First-principles data

At the DFT-r2SCAN level, LiBaBO3 in P21/c shows a mean Bader charge (Li) of 0.89 e, a mean Bader charge (Ba) of 1.63 e, a mean Bader charge (B) of 2.38 e and a mean Bader charge (O) of -1.63 e.
According to DFT-HSE06, BrSSrTl in R3m has a calculated least direct gap of 3.41 eV, a calculated band gap with spin-orbit coupling of 3.26 eV and a calculated least direct gap with spin-orbit coupling of 3.27 eV.
At the r2SCAN+U+rVV10 level, Cl12Mg5Mn in C2/m shows an electron mass (along b) of 3.6 m_e and an electron mass (along a) of 3.6 m_e.
At the r2SCAN+rVV10 level, CsTlWS4 in P21/m shows an electrons per atom (filled shells, Cs 5p) of 6.0, a band centre from the valence band top (filled shells, Cs 5p) of -7.26 eV, an electrons per atom (filled shells, Tl 6s) of 1.9, a band centre from the valence band top (filled shells, Tl 6s) of -3.67 eV, an electrons per atom (filled shells, Tl 6p) of 0.9 and an electrons per atom (filled shells, W 5d) of 4.6.
At the DFT-r2SCAN level, ordered K1.5Na0.5PO3F in P-3m1 shows a bulk over shear modulus of 2.15, a longitudinal sound speed of 4.78 km/s, a transverse sound speed of 2.56 km/s, a mean sound speed of 2.86 km/s, a Debye temperature of 346 K and a minimum lattice thermal conductivity of 0.91 W/(m K).
According to DFT-r2SCAN, BrCu6IrO8 in Fm-3m has a net magnetic moment of 0.00 μB/atom.
At the r2SCAN+rVV10 level, Cl8H2NaTc in C2/m shows a plasma frequency of 0.74 eV, a rms Fermi velocity of 1.27 ×10⁵ m/s, a resistivity times mean free path of 127 ×10⁻¹⁶ Ω m², a lowest plasma frequency of 0.16 eV, a highest plasma frequency of 1.06 eV and a resistivity times mean free path along best axis of 71.1 ×10⁻¹⁶ Ω m².
According to DFT-r2SCAN, BaMgAuAl2 in Imm2 has an electrons per atom (filled shells, Ba 5p) of 6.0, a band centre from the Fermi level (filled shells, Ba 5p) of -13.46 eV, an electrons per atom (filled shells, Au 5d) of 9.7, a band centre from the Fermi level (filled shells, Au 5d) of -4.96 eV, an electrons per atom (filled shells, Al 3p) of 2.8 and a band centre from the Fermi level (filled shells, Al 3p) of -2.23 eV.
At the r2SCAN+rVV10 level, Ac2Cs2PaS6 in C2/m shows a mean electron effective mass of 2.60 m_e.
At the DFT-r2SCAN level, Cu9Ni2Pd in P4/mmm shows an interband ε2 (3 eV) of 9.1 and an interband ε2 (5 eV) of 6.6.
According to DFT-r2SCAN, Pt6SnZr in P4/mmm has a states at Fermi level with spin-orbit coupling of 0.21 per eV per atom.
At the DFT-r2SCAN level, Mg2Pd3Sc in P4/mmm (remark: metallic, and in good metals electrons carry most of the heat) shows an electronic thermal conductivity by Wiedemann Franz at 300 K of 96 W/(m K), a bulk over shear modulus of 4.43, a longitudinal sound speed of 4.47 km/s, a transverse sound speed of 1.86 km/s, a mean sound speed of 2.10 km/s, a Debye temperature of 246 K and a minimum lattice thermal conductivity of 0.70 W/(m K).
At the DFT-r2SCAN level, InLa4Sn3 in Pmm2 shows a states at Fermi level with spin-orbit coupling of 0.62 per eV per atom.
According to r2SCAN+rVV10, PaBr5 in P21/c has a calculated least direct gap of 2.13 eV and a calculated band gap with spin-orbit coupling of 1.93 eV.
At the DFT-r2SCAN level, Sc4Y5 in I4/mmm shows a plasma frequency of 2.02 eV, a rms Fermi velocity of 2.00 ×10⁵ m/s, a resistivity times mean free path of 26.0 ×10⁻¹⁶ Ω m², a lowest plasma frequency of 1.85 eV, a highest plasma frequency of 2.32 eV and a resistivity times mean free path along best axis of 19.0 ×10⁻¹⁶ Ω m².
According to DFT-r2SCAN, Al3Ir2 in P-3m1 has an absorption of a small sphere in water (400 to 700 nm) of 26 μm²/μm³ and an absorption of a small sphere in water (700 to 1350 nm) of 6.0 μm²/μm³.